Computed values

The recoil ejection of Hf from the surface of bare (001)-oriented monoclinic HfO2, reconstructed (kick 50° from the outward normal at a random open azimuth to the Hf atom with 5 Hf-O bonds to the surface, 0.92 Å below the highest atom, 1.06 nm² cell at 0 K) was studied in r²SCAN molecular dynamics (remark: not checked against measurements; may be off, as the trajectory didn't conserve energy well; it passes close to another atom; a weaker kick sends it skimming sideways, and might free it in the end; from the kinematics of one elastic head-on hit from behind, so not a sputtering threshold), where its minimum He ion energy needed to transfer the threshold recoil energy equals 472 eV, its minimum Ne ion energy needed to transfer the threshold recoil energy equals 111 eV, its minimum Ar ion energy needed to transfer the threshold recoil energy equals 67.7 eV, its minimum Kr ion energy needed to transfer the threshold recoil energy equals 46.5 eV, its minimum Xe ion energy needed to transfer the threshold recoil energy equals 41.4 eV and its electron energy E_e required to produce the threshold recoil in a head-on elastic collision equals 1390 keV.
The recoil ejection of Si from the surface of Cl-terminated Si(111) (one Cl per surface Si atom) (kick along the outward normal to Si, 4 Si-Si bonds to the surface, 2.83 Å below the highest atom, 1.15 nm² cell at 0 K) was studied in r²SCAN molecular dynamics (remark: this method missed its lab check on differences between elements' cohesive energies; it passes close to another atom; from the kinematics of one elastic head-on hit from behind, so not a sputtering threshold), where its minimum He ion energy needed to transfer the threshold recoil energy equals 31.0 eV, its minimum Ne ion energy needed to transfer the threshold recoil energy equals 13.9 eV, its minimum Ar ion energy needed to transfer the threshold recoil energy equals 14.0 eV, its minimum Kr ion energy needed to transfer the threshold recoil energy equals 18.0 eV, its minimum Xe ion energy needed to transfer the threshold recoil energy equals 23.4 eV and its electron energy E_e required to produce the threshold recoil in a head-on elastic collision equals 151 keV.